First-principles data

| compound | system | method | remark | energy of the transition state less that on the clean surface, both relative to the gas [eV] |
|---|---|---|---|---|
| reaction Ru(CH2CHCH2)2(cod)* + O* → Ru(cyclo[CCH2CH2CHCHCH2CH2CH])(CH2CHCH2)2* + OH* on Ru(0001) precovered with 7.5 O per nm² | 1.59 nm² cell, cod: 1,5-cyclooctadiene | optB88-vdW//rev-vdW-DF2 | the same calculation in rev-vdW-DF2 missed its lab check on clean surfaces' barriers; the barrier may be too high, as the path starts above the reactants' lowest state; the clean surface's cell may differ in width | 1.12 |